First-principles data

formula & symmetry & theory & Sc 3d electron count per atom (filled states) & barycentre of the filled part of the Sc 3d band referenced to the valence band edge Ev [eV] & Nb 4d electron count per atom (filled states) & barycentre of the filled part of the Nb 4d band referenced to the valence band edge Ev [eV] & P 3p electron count per atom (filled states) & barycentre of the filled part of the P 3p band referenced to the valence band edge Ev [eV] \\
\hline
rhombohedral ScNb3P6O24 & R3, #146 & r2SCAN & 1.1 & -3.14 & 2.5 & -4.59 & 1.0 & -5.07 \\